With PBEsol on HSE06 geometries, we obtain for the (O_i + H_i) complex in zinc-blende Si0.5Ge0.5 (an ordered alloy, charge 0, spin 1/2, about Cs symmetry, nucleus: Si with 4 Ge at 2.40 Å, 5.98 Å from the atom with the most spin) (remark: this charge is never the stable one; the isotropic part lacks core polarization) an isotropic ²⁹Si hyperfine parameter A_iso of -23.2 MHz and an anisotropic ²⁹Si hyperfine constant b (A∥ = a + 2b) of -2.14 MHz.
With PBEsol on HSE06 geometries, we obtain for the (V_C + B_Si) complex in 4H-SiC (4H polytype, charge 0, spin 1/2, on the hexagonal site of C and the quasi-cubic site of Si, about Cs symmetry, nucleus: Si with 3 C at 1.88 Å, with the most spin) (remark: the isotropic part lacks core polarization) an isotropic ²⁹Si hyperfine parameter A_iso of -313 MHz and an anisotropic ²⁹Si hyperfine constant b (A∥ = a + 2b) of -44.0 MHz.
With PBEsol on HSE06 geometries, we obtain for vanadium in an interstitial position in diamond cubic Si (charge +1, spin 2, about D2d symmetry, nucleus: Si with 4 Si at 2.35 to 2.42 Å and 1 V at 2.75 Å, 2.75 Å from the atom with the most spin, mean of 2 alike) (remark: the ground state is unsure; not a gapped ground state in this method; the isotropic part lacks core polarization) an isotropic ²⁹Si hyperfine parameter A_iso of 0.72 MHz and an anisotropic ²⁹Si hyperfine constant b (A∥ = a + 2b) of -2.32 MHz.
Calculations on the (V_N + F_O) complex in sinoite (Si2N2O) (charge +1, spin 1/2, about C1 symmetry, nucleus: Si with 1 O at 1.61 Å and 2 N at 1.70 to 1.73 Å, with the most spin) with r2SCAN on HSE06 geometries (remark: this charge is never the stable one; the isotropic part lacks core polarization) yield an isotropic ²⁹Si hyperfine parameter A_iso of -370 MHz and an anisotropic ²⁹Si hyperfine constant b (A∥ = a + 2b) of -28.7 MHz.